Simulation summary

Within DFT-r2SCAN, AgCdInS3 (Cm) (remark: doubtful) is found to have a harmonic average of the effective mass of holes over crystal directions of 0.973 m_e.
Within DFT-HSE06, GaAgSeS (Pmm2) (1 + 1 superlattice) is found to have a mean interatomic distance between sulfur and its 4 nearest neighbouring atoms of 2.435 angstrom.
Within r2SCAN+rVV10, VCoNiSi3 (R3m) is found to have a heat of formation of -0.43 eV per atom.
LuScNAs (P2/m) (1 + 1 superlattice) was studied in PET-OMat-S (machine-learned potential), where its volume equals 16.7 A^3/atom.
Within DFT-HSE06, MoAsP (Pmc2₁) (1 + 1 superlattice) is found to have a DOS within ~0.4 eV of EF of 0.138 states/eV per atom.
Within HISS, a sheet of NiO2 (two layers, parallel, O over a deeper O) is found to have an E_vac − E_VBM of 10.47 eV.
Within PBEsol+DMFT, a nanosheet of Ni₃GeTe₂ is found to have a largest paramagnetic-state d-shell local moment at long times of 0.084 μ_B, a largest instantaneous d-shell magnetic moment of 0.993 μ_B and a m*/m_band of 1.241.
Within r2SCAN+rVV10, MoVSe₂Te₂ (P3m1) is found to have a magnetic moment of 0.17 μ_B/atom.
Within vdW-DF2, Pd₂CoFe₃ (P2/m) is found to have a theoretical band gap of 0.00 eV.
RuFeTa₆ (C2/m) (2 + 2 superlattice) was studied in DFT-PBEsol, where its elastic-constant Debye temperature TD equals 311.9 K.
SnZnCo (Amm2) was studied in MACE-MPA-0 (machine-learned potential), where its heat of formation equals -0.08 eV per atom.
Within DFT-PBEsol, ScInTe2 (R3m) is found to have a volume of 29.2 A^3/atom.